DFT results

formula	symmetry	method	result
Sc2FeSn6	Cmmm, no. 65	r2SCAN meta-GGA	electronic DOS at the Fermi energy 0.35 per eV per atom
PbGe(PO4)2	C2/c, no. 15	r2SCAN meta-GGA	EFG Vzz (Pb) 3.34 ×10²¹ V/m²; Pb quadrupolar asymmetry parameter ηQ 0.27; EFG Vzz (Ge) -3.22 ×10²¹ V/m²; Ge quadrupolar asymmetry parameter ηQ 0.55; Ge NQCC (absolute value) 15.3 MHz; highest Ge NQR frequency 2.48 MHz
ScCu2Ga	P6_3/mmc, no. 194	r2SCAN meta-GGA	mean imaginary dielectric constant ε₂ due to interband transitions at wavelengths of 800 to 2500 nm 31
BaMgGa2Al	I-4m2, no. 119	r2SCAN meta-GGA	electronic DOS at the Fermi energy 0.34 per eV per atom
eta2-CuAl	-	r2SCAN meta-GGA	free-carrier plasma energy without interband screening 6.81 eV; lowest bare plasma energy over all polarisations 5.88 eV; lowest-energy plasmon 16.55 eV; αs (opaque sample) 35 %; VLT (10 nm film) 19 %; hyperbolic window width 0.00 eV
Sr3LaV3O12	Cm, no. 8	r2SCAN shifted to the HSE06 gap	energy at which direct absorption first reaches 1 per micrometre 5.16 eV; calculated absorption onset relative to the band gap 0.17 eV; energy at which direct absorption first reaches 10 per micrometre 5.38 eV; absorption coefficient at 589 nm from direct transitions 0.00 per μm; theoretical maximum power conversion efficiency of a 0.5 μm thick solar cell from direct absorption 0.0 %
Cr2MoF8	C2/m	r2SCAN+U	occupation n_3d per Cr atom 4.0; barycentre of the filled part of the Cr 3d band referenced to the Fermi energy -3.48 eV; occupation n_4d per Mo atom 3.8; barycentre of the filled part of the Mo 4d band referenced to the Fermi energy -4.23 eV; occupation n_2p per F atom 5.6; barycentre of the filled part of the F 2p band referenced to the Fermi energy -6.47 eV
Ra2YRuO6	Fm-3m, no. 225	r2SCAN meta-GGA	splitting between the top valence band and the next same-spin band 0.22 eV